Simulation summary

Substitutional F on the O site (F_O) (next to 2 Mn and 1 W) in Mn2HfWO8 [Cmmm, orthorhombic] (1/16 substitution) was studied in B3LYP (remark: not the ground state), where its net spin magnetization integrated over the cell equals 17 μB and its maximum spin magnetic moment on a single atom equals 4.130 μB.

A neutral Ir-on-Te antisite defect (Ir_Te) in IrAsTe [Pmn2_1, orthorhombic] (cell size N_atoms = 24) was studied in r2SCAN (remark: doubtful: the moment doesn't fit the electron count, so bands are partly filled on this k-mesh), where its net spin magnetization integrated over the cell equals 0.852 μB and its maximum spin magnetic moment on a single atom equals 0.365 μB.

Within r2SCAN+rVV10, a neutral Ba vacancy (site 2 of 2) in KBa4Bi3O [I4/mcm] (36-atom cell) is found to have a net spin magnetization integrated over the cell of 2 μB and a maximum spin magnetic moment on a single atom of 0.177 μB.

Within DD-RSH-CAM, substitutional P on the O site (P_O) (1-fold site) in AgCrO3F [C2/m, monoclinic] (1/12 substitution) is found to have a net spin magnetization integrated over the cell of 1 μB.